DFT results

1. ScPd₂Ga (P6₃/mmc, hexagonal): DFT (LDA) density of states within about 0.2 eV of the Fermi level 0.618 states/eV per atom